DFT results

| Formula | Space group | System | Functional | Result |
|---|---|---|---|---|
| tetragonal silver zinc aluminum telluride (AgZn₂AlTe₄) | I4̄2m | - | G0W0 with spin-orbit coupling | calculated band gap 2.12 eV |
| monoclinic Ge₂Ru₃O₁₀ | P2₁/c | - | r²SCAN | total magnetic moment per atom 0.00 μ_B/atom |
| Cu5TeS3 | Pnma | - | r²SCAN | ΔHf -0.19 eV/atom |
| orthorhombic CsMgScSe₂S | Cmc2₁ | - | r2SCAN+rVV10 | crystal density 3.87 g/cm^3; atomisation energy per atom 4.30 eV/atom |
| trigonal molybdenum rhenium silicide (Mo₃ReSi₈) | P3₂21 | - | r²SCAN | crystal density 7.30 g/cm^3; decomposition energy ΔEd (compound minus competing phases) 110 meV/atom; atomisation energy per atom 5.49 eV/atom; total DOS at the Fermi energy 0.53 per eV per atom |
| orthorhombic rubidium copper arsenide (Rb₂CuAs) | Cmcm | - | HSE | calculated minimum direct energy gap 1.80 eV |
| tetragonal IrPt₄Cu₉Ga₂ intermetallic | I4/mmm | - | r2SCAN+rVV10 | shear modulus of elasticity 71 GPa; tensile modulus 192 GPa |
| hexagonal Ti₃Mo₂Si₃C | P6₃/mcm | - | r²SCAN | incompressibility 203 GPa |
| LaBe2Ge2 | I4/mmm | (103) surface | r²SCAN | adsorption energy of intact CH₄ (r²SCAN) -0.18 eV |
| columbite-type ZrTi₂O₆ | - | - | r²SCAN | ΔHf -3.46 eV/atom |
| orthorhombic MoB₂O₆ | Pbcm | - | r2SCAN+U+rVV10 | crystal density 3.18 g/cm^3; decomposition energy ΔEd (compound minus competing phases) 72 meV/atom |
| monoclinic NaSrCu₂ScZrSe₆ | P2₁ | - | r²SCAN | ΔHf -1.47 eV/atom |